First-principles data

Task: estimate the HSE06 on r²SCAN+rVV10 geometries result for the (110) 180° domain wall in tetragonal PbTiO3 (biaxially strained by -1% in the plane perpendicular to the polarization) (remark: not checked against measurements; may not be converged with the cell's length).
Answer: Peierls energy barrier for one-step translation of the whole domain wall 249.8 mJ/m²

Task: estimate the HSE06 on r²SCAN+rVV10 geometries result for the (110) 180° domain wall in tetragonal KNbO3 (biaxially strained by -2% in the plane perpendicular to the polarization) (remark: not checked against measurements; the path didn't fully converge; may not be converged with the cell's length).
Answer: Peierls energy barrier for one-step translation of the whole domain wall 142.8 mJ/m²

Task: estimate the LDA on r²SCAN+rVV10 geometries result for the (100) 180° domain wall in tetragonal BaTiO3 (biaxially strained by -1.5% in the plane perpendicular to the polarization) (remark: not checked against measurements; may not be converged with the cell's length).
Answer: Peierls energy barrier for one-step translation of the whole domain wall 91.4 mJ/m²